r²SCAN+rVV10 gives MgNi4S5 [Amm2] a mass density of 4.62 g/cc, an energy relative to competing phases of 79 meV/atom, a cohesive energy of 4.35 eV atom⁻¹ and a DOS at the Fermi level of 0.33 per eV per atom.